DFT results

| compound | symmetry | case | functional | remark | substitution energy E$_{sub}$ [eV] |
|---|---|---|---|---|---|
| V$_2$O$_3$F$_3$ | P1, no. 1 | Nb$_\text{V}$ (site 1 of 4), 1 in 12 | PBEsol | doubtful: two programs disagree under PBEsol | -1.13 |
| CaTe3O8 | C2/c | P substituting for O (site 2 of 4), 1 in 16 | HSE06 | - | 3.94 |
| Sr4TiCoO8 | Cmmm | N substituting for O (next to 1 Co), 1 in 16 | SOGGA | doubtful: it includes the strain energy of another functional's geometry | 4.08 |
| alpha-Zn$_3$V$_2$O$_8$ | - | Hf$_\text{V}$, 1 in 4 | r2SCAN | doubtful | 0.23 |
| La$_5$Cu$_2$Bi intermetallic | I4/mcm, no. 140 | Sn$_\text{Bi}$, 1 in 4 | MACE-MPA-0 (machine-learned potential) | - | 0.21 |
| YSnSe$_2$O | Cmme, no. 67 | Lu$_\text{Y}$, 1 in 6 | rVV10 | - | 0.36 |
| orthorhombic CaVO$_3$ | Pnma, no. 62 | Na$_\text{V}$, 1 in 8 | vdW-DF-cx | doubtful: it includes the strain energy of another functional's geometry | 3.24 |
| HfV$_8$Mo$_3$ intermetallic | P3m1, no. 156 | Mn$_\text{V}$ (site 4 of 4), 1 in 24 | PET-OMat-S (machine-learned potential) | - | -0.46 |